compound	space group	functional	remark	theoretical band-gap energy [eV]
VMoP₂	P6₃/mmc	AM05+SOC	-	0.0
ordered CaSn₀.₅Si₀.₅P₂	I-4	SOGGA11	doubtful: it relaxed to a cell whose proportions differ from the given one's by over 8%	1.1